Crystal & Symmetry & Case & Theory & Remark & Cleavage energy E$_{cl}$ [J/m2] \\
\hline
α-SnSe & #62 & 2D sheet, 3 layers & rev-vdW-DF2 & doubtful & 0.47 \\